Calculated properties

An O atom (bonded to 3 Ga at 1.86 to 1.94 Å) in In-Ga-O in the amorphous phase (In:Ga at. ratio 1:1) (pristine, quenched model 1) was studied in r2SCAN with semicore states (remark: such values missed their lab check; a learned potential made the glass), where its quadrupole coupling C_Q of ¹⁷O equals 6.50 MHz.

The band of the N-H stretch of weakly hydrogen-bonded NH bonded to two Si (2 modes per cell) at the reacting site before the step N-H* + MoF6 → N-MoF5* + HF on β-Si3N4(0001) with 6.0 NH2 and 6.0 NH per nm² (1.5 nm² cell) was studied in DFT (PBEsol), where its mean length of the stretching bonds equals 1.040 Å.

(2,4-dimethylpentadienyl)(ethylcyclopentadienyl)ruthenium adsorbed on a full inhibitor layer of butylphosphonic acid (bound by BuPO3H2 + OH* → PC4H10O3* + H2O; 3.4 per nm²) on amorphous SiO2 with 4.1 OH per nm² (1.45 nm² cell) was studied in transition-state theory on r2SCAN+rVV10 (remark: not checked against measurements; one patch of a glass that a learned potential made; the slab has a lower form; with estimated vibrations), where its Arrhenius activation energy of molecular desorption (250 °C) equals 0.66 eV, its log10 of the prefactor of molecular desorption in s⁻¹ (250 °C) equals 18.9, its log10 of the rate constant of molecular desorption in s⁻¹ (150 °C) equals 11.0 and its log10 of the rate constant of molecular desorption in s⁻¹ (250 °C) equals 12.5.

Zn_{Si} in 4H-silicon carbide (#186) (4H structure, hexagonal Si lattice site, charge-neutral, spin moment 2 μB) was studied in PBEsol (partly with r2SCAN force constants) + T-matrix (remark: not checked against measurements; leaves out scattering by the defect's spin or reorientation; rough, as its electronic state depends on the k-points; sensitive to a small gap between the defect's levels), where its resonant phonon-scattering frequency equals 4.7 THz.

Within r2SCAN ΔSCF, an O atom (of a hydroxyl; neighbours Zn at 2.00 Å (which has 4 O), In at 2.18 Å (6 O), In at 2.26 Å (6 O); H at 1.011 Å; 1.01 Å from the defect) at interstitial H (charge +1; as a hydroxyl; nearest metals Zn at 2.3 Å, In at 2.6 Å, In at 2.7 Å, In at 2.8 Å and In at 2.8 Å) in In-Zn-O in the amorphous phase (In:Zn at. ratio 2:1) (remark: a learned potential made the glass; without the cell's charged background, about 0.2 eV higher per unit of positive charge) is found to have a core-level O 1s binding-energy shift (relative to its element's mean in the defect-free film) of 1.28 eV.

Within PBE0-D3(BJ)//ωB97X-D3(BJ), the BI + O channel of gas-phase BOI dissociation (remark: not checked against measurements) is found to have a bond dissociation energy at 0 K of 8.50 eV.

Within HSE06 hybrid DFT, the platinum silver silicide Pt₅AgSi (#123) (r2SCAN-optimized geometry) is found to have a ballistic conductance per area (across the (001) plane) of 0.840 ×10¹⁵ S/m², a ballistic conductance per area (across the (100) plane) of 0.832 ×10¹⁵ S/m², a ballistic conductance per area (across the (110) plane) of 0.831 ×10¹⁵ S/m², a ballistic conductance per area (across the (101) plane) of 0.867 ×10¹⁵ S/m² and a ballistic conductance per area (across the (111) plane) of 0.834 ×10¹⁵ S/m².

Within RPBE, Co substituting for Si at the coincidence interface of Si-terminated CoSi2(111) with N-terminated wurtzite AlN(000-1) (1 antisite/1.10 nm², 9:13 surface-cell match, twist angle 13.9°, strain in AlN of 0.7% and 0.7%) (remark: not checked against measurements; an idealized interface, with no sites tried inside the AlN; the antisite atom relaxes over 1 Å off that site) is found to have a segregation energy from a substitutional site in bulk CoSi2 (negative if bound) (most stable site) of -0.88 eV.

Within LAK on r2SCAN geometries, Zn-site-doped ZnO (P63mc, [Ge]/([Ge]+[Zn]) = 2.78%, N_Ge = 1.2×10²¹ cm⁻³) (neutral dopants on a regular lattice, r2SCAN cell of the dopant-free crystal, SOC off) (remark: the same calculation in HSE06 missed its lab check) is found to have a computed change in the band gap on doping (between the host-like band edges) of -0.178 eV.

Within r2SCAN meta-GGA, an O atom (bonded to 1 In, 1 Ga and 1 Zn; 3.20 Å from the defect) at an O vacancy holding one H (charge -1; as H on metal; the missing O was bonded to 1 Ga and 3 Zn; nearest metals Ga at 1.7 Å, Zn at 1.8 Å, Zn at 2.1 Å, Ga at 3.7 Å and In at 3.7 Å) in low-density a-InGaZnO₄ (ρ = 4.75 g/cm³) (remark: such values missed their lab check; a learned potential made the glass; it may ionize in a larger cell; metals trap two of the electrons, and in HSE06 such forms are almost never as stable as charge +1) is found to have a quadrupole coupling C_Q of ¹⁷O of 5.34 MHz and a field-gradient asymmetry η of 0.22.

Nb on W's site beside N on Se's site in free-standing monolayer 2H-WSe2 was studied in HSE06 hybrid DFT (remark: such values missed their lab check), where its transition level above valence band (0/-1) equals 0.77 eV, its transition level below conduction band (0/-1) equals 1.30 eV, its transition level relative to the vacuum level (0/-1) equals -4.70 eV, its transition level above valence band (-1/-2) equals 1.79 eV, its transition level below conduction band (-1/-2) equals 0.29 eV and its transition level relative to the vacuum level (-1/-2) equals -3.69 eV.

Within PBEsol ΔSCF on r2SCAN+rVV10 geometries, a C atom (bonded to 2 H and 2 C; one of 2 alike) of intact adsorbed butanal on OH-terminated m-HfO₂(-111) (terminal OH: 2.3 nm⁻², bridging OH: 2.3 nm⁻²) (adsorption density 0.76 nm⁻²) (remark: not checked against measurements; a bond of the surface opens) is found to have a core-level C 1s binding-energy shift (relative to C bonded to 2 H and 2 C in gaseous butanal, 1.52 and 1.52 Å from its heavy neighbours) of -1.21 eV.

Within HSE06 on r2SCAN geometries, a Ga atom (bonded to 4 O at 1.84 to 1.87 Å) in amorphous multicomponent oxide with In, Ga and Zn cations in a mole ratio of 1:4:1 (pristine, quenched model 1) (remark: such values missed their lab check; a learned potential made the glass) is found to have a quadrupole coupling C_Q of ⁷¹Ga of 25.0 MHz.

BOCl⁺ → BCl⁺ + O (gas phase) was studied in ωB97M-V//ωB97X-D3(BJ) (remark: not checked against measurements), where its dissociation energy at 0 K equals 5.80 eV.

Within r2SCAN+rVV10//rev-vdW-DF2, the reaction RuO(dmpd)* → RuO* + dmpd* on Ru(10-15) (dmpd: 2,4-dimethylpentadienyl) (remark: the same calculation in rev-vdW-DF2 missed its lab check) is found to have an activation barrier from the adsorbed reactant of 0.24 eV.

Within harmonic transition-state theory on rev-vdW-DF2, the Mo(321) surface reaction step Al(CH₃)₃F(s) + MoF₅(s) → Al(CH₃)₂F(s) + Mo(CH₃)F₅(s), with (s) denoting an adsorbed surface species (remark: this method missed its lab check on barriers; the barrier may be far too high, as the path may not begin at the reactant's lowest pose; only an estimate, as no saddle converged) is found to have a log10 of the backward rate constant in s⁻¹ (300 °C, per site at unit coverages) of 6.8.

Within DLPNO-CCSD(T)/CBS//B3LYP-D4 plus ωB97M-V/SMD solvation, the aqueous cleavage of the Si-Si bond of Si(SiH3)(CH3)(OH)-SiH3 (a cluster model of silicon with carbon) by HF (3 further explicit waters, etchant at 1 mol/L, associative path) (remark: this method missed its lab check) is found to have a Gibbs energy barrier at 25 °C (largest rise from the reactants or any minimum reached first) of 96.2 kJ/mol and a log10 of the Eyring rate per bond in s⁻¹ (25 °C, 1 mol/L of etchant) of -4.1.

MoOCl₄ on a TiN(111) slab whose next N layer is fully exchanged for O (intact molecule, surface coverage 1.08 nm^-2) was studied in rev-vdW-DF2 (remark: not checked against measurements; an idealized termination; a bond of the surface opens), where its adsorption energy (negative if bound) equals -1.42 eV.

Bis(ethylbenzene)molybdenum adsorbed on a full inhibitor layer of ethanol (bound by EtOH + OH* → C2H5O* + H2O; 5.4 per nm²), less one molecule per cell, on amorphous Al₂O₃ with 7.2 OH/nm² (surface cell area 1.11 nm²) was studied in transition-state theory on r2SCAN+rVV10 (remark: not checked against measurements; crowded by its periodic images; one patch of a glass that a learned potential made; the slab has a lower form; with estimated vibrations), where its Arrhenius activation energy of molecular desorption (250 °C) equals 0.84 eV, its log10 of the prefactor of molecular desorption in s⁻¹ (250 °C) equals 18.4, its log10 of the rate constant of molecular desorption in s⁻¹ (150 °C) equals 8.4, its log10 of the rate constant of molecular desorption in s⁻¹ (250 °C) equals 10.4 and its log10 of the rate constant of molecular desorption in s⁻¹ (350 °C) equals 11.6.

gaseous AlH3(NH3) (name: amminetrihydridoaluminium) was studied in ωB97X-D3(BJ), where its Al-H distance (center to ligand) equals 1.601 Å, its Al-N distance equals 2.065 Å, its H-Al-H angle equals 117 degrees and its H-Al-N angle equals 99 degrees.

Within r2SCAN on r2SCAN+rVV10 geometries, the reaction Si-O + H2O → Si-OH + H-O of one molecule with one Si-O bond in a-Al₂SiO₅ (one typical bond, r = 1.6 Å, θ(Si–O–Si) = 137°, nearest neighbors of attacked Si: 4 O, of leaving O: 2 Si) (remark: barely checked against measurements; a learned potential made the glass; other bonds change too; probably about 0.2 eV too low, to judge by coupled cluster on molecules; the search is unsure in glasses with a metal; includes the molecule's move from another atom, where it may react more easily; the attacked bond doesn't fully break; a higher saddle may lie on the way) is found to have an activation barrier (from the molecule's lowest state beside the bond) of 2.24 eV.

Within ωB97M-V//ωB97X-D3(BJ), gaseous Ru(EtCp)(dmpd)⁻ (rearranged, anion of: (2,4-dimethylpentadienyl)(ethylcyclopentadienyl)ruthenium (DER)) (remark: the ion is at best metastable) is found to have a ground-state spin multiplicity of 2.

the gas-phase dissociative electron attachment e⁻ + ZnH(NEtMe) → Zn(NEtMe)⁻ + H was studied in ωB97M-V//ωB97X-D3(BJ) (remark: not checked against measurements), where its thermochemical threshold energy at 0 K equals 2.15 eV.

Within r2SCAN meta-GGA, Al at the coincidence interface of Rh(111) with bcc Ta(110) (most stable site, one solute atom per 0.75 nm², matched at 6:5 surface cells, rotated by 19.5°, Ta strained by -0.4% and -2.4%) (remark: an idealized interface, with no sites tried inside the Ta) is found to have a shortest Al-Rh distance from the solute of 2.62 Å, a Bader charge of the Al solute of 2.08 e and a Voronoi volume of the Al solute of 13.7 Å³.

The (103) facet of Pt₂Si (diplatinum silicide) (#139) (outer planes as cut: Pt/Pt/Si/Pt at depths of 0.0/0.9/1.3/1.8 Å, axes: 4.0 × 4.0 × 6.0 Å) was studied in r2SCAN+rVV10//rev-vdW-DF2 (remark: not checked against measurements), where its work function equals 5.35 eV. When Pt2Si (I4/mmm) is measured, the work function is 5.6 eV (approximate mid-value of reported values).

zinc blende Al0.75Sc0.25N with P on 8.33% of the anion sites (fully relaxed, single Al₃₆Sc₁₂P₄N₄₄ SQS) was studied in r2SCAN meta-GGA (remark: not checked against measurements), where its energy relative to the wurtzite phase equals 108.6 meV per formula unit.

An unsupported 1.13-nm-thick nanosheet with (110) faces, made of Al (aluminum) (#225) (8 monolayers) was studied in RPBE on rescaled r2SCAN geometries (remark: not checked against measurements), where its excess energy over the bulk crystal (0 K) equals 0.164 eV/atom and its excess energy per nominal surface area (0 K) equals 0.90 J/m².

Within r2SCAN meta-GGA, a nearest-neighbor Mg_{Ga}–F_{N} pair in wurtzite gallium nitride (#186) (charge state +1) is found to have a Bader charge of N (mean over 3 atoms 2.5 Å from the defect's centre) of -1.73 e, a Bader charge of Ga (mean over 2 atoms 2.7 Å from the defect's centre) of 1.61 e, a Bader charge of Ga (one atom 2.8 Å from the defect's centre) of 1.61 e, a Bader charge of N (mean over 3 atoms 3.3 Å from the defect's centre) of -1.60 e, a Bader charge of Ga (mean over 2 atoms 3.8 Å from the defect's centre) of 1.62 e and a Bader charge of N (mean over 2 atoms 3.8 Å from the defect's centre) of -1.61 e.

Co at the Σ9 (221)[1-10] symmetric tilt grain boundary in fcc Rh (substituting for Rh 1.7 Å from the boundary plane, one solute atom per 0.87 nm²) was studied in r2SCAN meta-GGA (remark: this method missed its lab check), where its segregation energy from a substitutional site in bulk Rh (negative if bound) equals 0.00 eV.

The initial uptake of tetrakis(ethylmethylamido)hafnium after the inhibitor butanal (100 Pa; a full layer wherever it stays) on clean Ru(0001) compared with amorphous SiO₂ with an OH density of 4.1 nm⁻² (gas-phase precursor at a pressure of 10 Pa) was studied in transition-state theory on rev-vdW-DF2//r2SCAN+rVV10 (no better than guessing on published processes) (remark: this method missed its lab check on sticking probabilities; first steps on ideal surfaces, not a film's selectivity; one patch of a glass that a learned potential made; the slab has a lower form; this approach missed its lab check on selectivity; uptake on Ru(0001) may be too high; uptake on SiO2 may be too high), where its log10 of the uptake rate on Ru(0001) over that on SiO2 (150 °C) equals -17.5, its log10 of the uptake rate on Ru(0001) over that on SiO2 (250 °C) equals -16.2 and its log10 of the uptake rate on Ru(0001) over that on SiO2 (350 °C) equals -15.3.

the gas-phase reaction Si(nPr)4 → SiH(nPr)3 + propene was studied in transition-state theory on CCSD(T)//PBE0-D3(BJ) (remark: not checked against measurements), where its log10 of the high-pressure rate constant in s⁻¹ (200 °C) equals -25.4, its log10 of the high-pressure rate constant in s⁻¹ (300 °C) equals -18.6 and its log10 of the high-pressure rate constant in s⁻¹ (400 °C) equals -13.7.

one rhenium atom on an unsupported, defect-free monolayer of 1H-MoTe₂ was studied in rev-vdW-DF2 on r2SCAN+rVV10 geometries (remark: not checked against measurements; a trap on the path costs more to leave), where its barrier to pass through the sheet from where it lands equals 0.00 eV.